Ca3C3Cl2 [Cmcm]; r²SCAN; magnetic moment per atom: 0.00 μB per atom
NiMgO3 [R-3], gap: own, wavelength: 589, thickness: 500; r²SCAN with independent particles and r²SCAN's gap; high-frequency dielectric constant ε∞ in the independent-particle approximation: 8.80